crystal	space group	system	theory	surface formation energy [J/m2]
TiAl6	C2/m	(100) surface, 4.7 Å film	EAM (force field)	0.95